DFT results

- cubic Ir (Fm-3m), vacancy-mediated jump of one Mn solute atom into an adjacent vacant Ir site, 2.72 Å jump with fractional vector 0, 0.5, 0.5: r²SCAN (remark: not checked against measurements) forward hop barrier 1.14 eV
- a-InGaZnO4 (cooling rate 270 K/ps), O atom (bonded to 1 In, 1 Ga and 2 Zn; 3.80 Å from the defect) at interstitial H (charge -1; as a hydroxyl; nearest metals Ga at 2.6 Å, Zn at 2.6 Å, Ga at 2.7 Å, Zn at 2.7 Å and In at 3.0 Å): HSE06 on r2SCAN geometries (remark: such values missed their lab check; a learned potential made the glass; it may ionize in a larger cell; metals trap two of the electrons, and in HSE06 such forms are almost never as stable as charge +1; includes a lasting rearrangement of the glass) ¹⁷O quadrupole coupling constant (C_Q) 3.89 MHz
- gaseous SbClBr, name: bromochloroantimony: ωB97M-V without VV10//ωB97X-D3(BJ) molecular dipole moment 2.34 D
- one Ca atom on defect-free freestanding single-layer 1H-WS2, where it lands: r2SCAN+rVV10 (remark: the spin state depends on the k-mesh) Hirshfeld atomic spin moment, Ca 0.65 μB, total spin moment M_tot 2 μB
- surface reaction CH3C(a) → CH2C(a) + H(a) on the Si termination of hexagonal MoSi2(10-11): optB88-vdW//rev-vdW-DF2 (remark: the same calculation in rev-vdW-DF2 missed its lab check) activation energy (Ea) relative to the adsorbed reactant state 0.42 eV
- clean (0001) surface of ruthenium, reaction Ru(cymene)(chd) → C16H21Ru* + H* (by C-H scission; Ru(cymene)(chd) = (1,3-cyclohexadiene)(p-cymene)ruthenium) at a full inhibitor layer of bis(dimethylamino)dimethylsilane (bound by SiMe2(NMe2)2 → SiC6H17N2* + ½ H2; 1.9 per nm²), less one molecule per cell,, 1.57 nm² cell, gas at 10 Pa: transition-state theory on rev-vdW-DF2//r2SCAN+rVV10 (remark: not checked against measurements; from a constrained structure, not a true saddle; the top may be a constrained point on the way into the layer; with estimated vibrations) Arrhenius activation energy at 250 °C, relative to the adsorbed state 1.09 eV, log k (base 10, k in s⁻¹) for the surface reaction from the adsorbed state at 250 °C 2.5, log10 of the reaction probability at 250 °C -5.8
- zinc-blende GaAs (F-43m), Li on Ga's site, charge -2, atom: As with 3 Ga at 2.40 to 2.41 Å and 1 Li at 2.42 Å, 2.4 Å from the defect: HSE06 ΔSCF on r2SCAN geometries (remark: such values missed their lab check; one k-point can split like atoms by about 0.3 eV) EB(As 3d) − EB(As 3d, perfect crystal) -1.09 eV
- gas-phase ion-pair formation e⁻ + SiMeF2 → SiF2⁻ + CH3⁺ + e⁻: r2SCAN-D4//ωB97X-D3(BJ) (remark: not checked against measurements) thermodynamic energy threshold E_thr at 0 K 11.59 eV
- hexagonal TaN (P-6m2), freestanding 0.72 nm thick membrane with (0001) surface orientation, made, 5 atomic layers, both faces Ta-terminated, with 6.7 N atoms/nm² adsorbed in an ordered layer on the top face, 300 K, current along [11-20]: r²SCAN (remark: not checked against measurements) width-normalized ballistic conductance 6.97 G₀/nm, Sharvin conductance per unit cross section GSh/A 0.749 ×10¹⁵ S/m², ballistic conductance per unit area relative to bulk 20.9, conductivity ratio σ/σ_bulk assuming equal, constant relaxation times 17.5
- gas-phase reaction LiMe → Li + Me: r2SCAN-D4//PBE0-D3(BJ) (remark: not checked against measurements) bond dissociation enthalpy (BDE) at 298 K 177.3 kJ/mol
- threefold-coordinated Si with two C and one N neighbours and an unpaired dangling bond, near the nitrided SiO2/4H-SiC(11-20) interface, 0.6 Å into the 4H-SiC from interface 1, total charge 0, reaction: Si-H + HF → Si-F + H2: HISS (remark: one path at one site in one model; an end point may not be fully relaxed; the products have a lower arrangement; not checked against measurements) Ea,rev 2.01 eV, reaction energy, ΔE -0.61 eV
- wurtzite AlN with Gd on 33.3% of the cation sites, (0001) film at -2% biaxial strain, one quasi-random Al32Gd16N48 cell, uniform polarization reversal through the layered hexagonal structure: HSE06 on r2SCAN+rVV10 geometries (remark: not checked against measurements) ferroelectric switching barrier 461.0 meV per formula unit
- wurtzite Zn0.67Mg0.33O doped with 16.7% Be on the cation sites, stress-free, one quasi-random Zn24Mg16Be8O48 cell: HSE06 on r2SCAN+rVV10 geometries (remark: this method missed its lab check) calculated electronic band gap (counting any defect levels) 3.85 eV
- cyclo[CH(SiI2)CHCHCHCH] adsorbed on the mixed Ru/Si-terminated (110) surface of CsCl-type RuSi: rev-vdW-DF2 (remark: this method missed its lab check) formation energy ΔEf with respect to gaseous HI, SiH4, CH4 and H2 1.78 eV
- wurtzite Al0.75Sc0.25N doped with 12.5% Y on the cation sites, stress-free, one quasi-random Al30Sc12Y6N48 cell: r2SCAN+rVV10 average Born effective charge of Al perpendicular to the c axis 2.64 e, mean Z*∥(Al), parallel to c 2.76 e, average Born effective charge of Y perpendicular to the c axis 3.17 e, mean Z*∥(Y), parallel to c 3.41 e, average Born effective charge of Sc perpendicular to the c axis 3.02 e, mean Z*∥(Sc), parallel to c 3.31 e
- adsorbed atomic Ca on the Si-terminated surface of (0001)-oriented R-3m CaSi2, ideal cut, lowest-energy termination: RPBE (remark: the same calculation in r2SCAN missed its lab check on pure metals' adatoms; this ideal face wouldn't be stable in equilibrium) Em 0.36 eV
- B2 ScPt, r2SCAN structure: r2SCAN + Boltzmann transport with a constant relaxation time (remark: this method missed its lab check on Hall coefficients for a constant mean free path; the lattice has imaginary phonons at 295 K in one or more functionals) 295 K ordinary Hall coeff. (low field, − for electrons, + for holes) 0.015 ×10⁻¹⁰ m³/C
- zinc-blende BAs, Zn(i), charge +2, no free-carrier scattering, 1e20 defects/cm³: HSE06 (partly with r2SCAN force constants) + T-matrix and Boltzmann transport (remark: the same calculation in r2SCAN missed its lab check on dopants that give free carriers) average phonon-defect scattering rate at 1.5 THz due to force-constant changes only 0.11 ns⁻¹, average phonon-defect scattering rate at 2 THz due to force-constant changes only 0.39 ns⁻¹, average phonon-defect scattering rate at 3 THz due to force-constant changes only 2.9 ns⁻¹, average phonon-defect scattering rate at 4 THz due to force-constant changes only 19 ns⁻¹, average phonon-defect scattering rate at 6 THz due to force-constant changes only 74 ns⁻¹, average phonon-defect scattering rate at 8 THz due to force-constant changes only 83 ns⁻¹
- a free-standing (101) film of 6 cation layers cut from tetragonal (P42/nmc) Hf0.5Zr0.5O2, indexed on a 3.6 × 3.6 × 5.2 Å cell, Hf and Zr in alternate planes, with 2 H2O taken up on each face per 45 Å² cell: r2SCAN+rVV10 (remark: not checked against measurements; sensitive to the arrangement of H) mean M–(μ_3-O) bond distance on the face with the higher vacuum energy level 2.14 Å, average net Bader charge of O with 3 cation neighbors at the face with the higher E_vac -1.32 e, mean M–(μ_4-O) bond distance on the face with the higher vacuum energy level 2.26 Å, average net Bader charge of O with 4 cation neighbors at the face with the higher E_vac -1.35 e, average bond length of OH bonded to 1 cation on the surface with the higher vacuum level 2.01 Å, average Bader charge q(OH) at sites with 1 nearest-neighbour cation on the face of higher vacuum level -0.66 e
- polar o-phase (Pca21) HfO2 (110) film with 8 layers of metal ions and vacuum on both sides, polar axis c, with 1 × (O replaced by NH) on each face per 36 Å² cell: PBEsol on r2SCAN+rVV10 geometries (remark: not checked against measurements) surface energy γ (mean of both faces, relative to the crystal and free NH3 and H2O at 0 K) 2.13 J/m^2, formation energy relative to bulk monoclinic P21/c and gas-phase NH3 and H2O at 0 K 667.4 meV per cation, relative energy of the parent bulk polymorph, referenced to bulk monoclinic P21/c 60.0 meV per cation, reaction energy relative to the bare film per O replaced by NH, with NH3 consumed and H2O released (negative if favorable) 1.029 eV
- transition state of the gas-phase oxidative addition Rh(C2H4)Cp + CH3OH → RhH(C2H4)(CH3O)Cp, singlet path: ωB97X-D3(BJ) absolute value of the imaginary frequency 1114 cm^-1, sum of Hirshfeld charges on the atoms of the first reactant 0.20 e
- gas-phase dissociation i-C3F7CN⁻ (much stretched) → CF3CFCN + CF3⁻, parent molecule: heptafluoroisobutyronitrile: ωB97M-V//ωB97X-D3(BJ) (remark: not checked against measurements) reaction energy for dissociation at 0 K 2.88 eV
- β-Ga2O3 (C2/m) with Ta on 4.17% of the Ga sites (1.6×10²¹ cm⁻³), periodic array of neutral dopants, site beside 6 O, at the undoped r2SCAN lattice, no spin-orbit coupling: TASK on r2SCAN geometries (remark: not checked against measurements; dopant states pin the Fermi level, so the carrier count is an estimate) calculated mean energy of the majority-spin Ta d level in the gap (above the valence band edge) 4.00 eV, calculated bottom of the majority-spin Ta d level in the gap (above the valence band edge) 3.93 eV, calculated top of the majority-spin Ta d level in the gap (above the valence band edge) 4.05 eV, filling of the majority-spin Ta d level in the gap 100 %, share on Ta of the majority-spin Ta d level in the gap 78 %
- amorphous Ga2O3 (a-Ga2O3), O atom (neighbours Ga at 1.85 Å (which has 4 O), Ga at 1.94 Å (4 O), Ga at 1.98 Å (5 O); 3.49 Å from the defect) at an O vacancy (charge +1; the missing O was bonded to 3 Ga; nearest metals Ga at 1.9 Å, Ga at 2.3 Å, Ga at 2.9 Å, Ga at 3.2 Å and Ga at 3.5 Å): r²SCAN (remark: not checked against measurements; a learned potential made the glass; this form is never the stable one in HSE06) ¹⁷O isotropic hyperfine coupling constant -49.2 MHz, ¹⁷O hyperfine coupling Axx (smallest-magnitude principal value) -39.7 MHz, intermediate-magnitude principal value of the ¹⁷O hyperfine tensor -39.9 MHz, principal ¹⁷O hyperfine coupling constant of largest magnitude -67.9 MHz
- H2O* → OH* + H* on N/Ti-terminated TiN(100): r2SCAN+rVV10//rev-vdW-DF2 (remark: the same calculation in rev-vdW-DF2 missed its lab check) activation energy (Ea) relative to the adsorbed reactant state 0.39 eV, TS energy vs. gas-phase reactant -0.32 eV
- α-quartz SiO2 (P3221), B on Si's site next to Mg on Si's site, charge -1, C1 symmetry, local vibrational mode: the 3rd highest of 4, in a phonon gap: r²SCAN (remark: its lab check passed, but had no case like this) ν_harm 927 cm^-1, harmonic vibrational frequency with the defect's ¹¹B replaced by ¹⁰B 935 cm^-1
- loss of one H atom from adsorbed CCHCHCHO to the Mo(321) surface, leaving CCHCCHO* and H*: r2SCAN+rVV10//rev-vdW-DF2 (remark: the same calculation in rev-vdW-DF2 missed its lab check) activation energy (Ea) relative to the adsorbed reactant state 0.64 eV
- a free neutral Y atom, lowest spin-unrestricted state found: scalar-relativistic r2SCAN net number of unpaired spins 1, highest occupied orbital energy -3.20 eV
- the gas-phase dissociative electron attachment e⁻ + i-C3F7CN → CF3CFCN⁻ + CF3, parent molecule: heptafluoroisobutyronitrile: ωB97M-V//ωB97X-D3(BJ) (remark: not checked against measurements) thermodynamic energy threshold E_thr at 0 K 0.81 eV
- Wulff-shaped particle of cubic (Fm-3m) ZrO2, bare, from bulk and surface energies alone: r2SCAN on r2SCAN+rVV10 geometries (remark: the same calculation in r2SCAN+rVV10 missed its lab check; rests on films that keep their phase only while their symmetry is held; rough under about 2 nm) equivalent sphere diameter below which it is more stable than the monoclinic (P21/c) phase (at that phase's density) 1.9 nm
- single Rh atom on unsupported pristine single-layer graphene at 6% equibiaxial tensile strain: HSE06+rVV10 on r2SCAN+rVV10 geometries (remark: the same calculation in r2SCAN+rVV10 missed its lab check) maximum binding energy over all sites, relative to the free atom (positive = bound) 1.89 eV, ETS (through-sheet penetration, free atom = 0) 2.03 eV
- otherwise clean silicon (001)-(2×1) surface, reaction PH2* → PH* + H* (decomposition of an adsorbed fragment; the group's H moves to a surface Si atom that is two bonds from its site, and its P atom bonds to a surface Si atom that is two bonds from its site) at the two atoms of one dimer (Si-PH2 and Si-H), 2.36 nm² cell: r2SCAN+rVV10 (remark: not checked against measurements; a bare dimer is flat rather than buckled in some state; its electronic state is in doubt) reaction energy ΔE -0.39 eV